Simulation summary

amorphous InGaZnO_x (In/Ga/Zn molar ratio 1/4/1), Ga atom (bonded to 4 O; to 5 O without the defect; 2.23 Å from the defect) at an O vacancy (charge +2; the missing O was bonded to 1 In and 3 Ga; nearest metals Ga at 2.1 Å, Ga at 2.2 Å, Ga at 2.3 Å, In at 2.5 Å and Ga at 3.1 Å) by LAK on r²SCAN geometries (remark: such values missed their lab check; a learned potential made the glass; includes a lasting rearrangement of the glass) → ⁷¹Ga quadrupole coupling C_Q (eQV_zz/h) 11.7 MHz